Calculated properties

| crystal | symmetry | method | semilocal EA [eV] | semi-local DFT ionization potential (IP) [eV] |
|---|---|---|---|---|
| AlGeSe(0001) | R-3m | r2SCAN+rVV10 | 3.48 | 4.56 |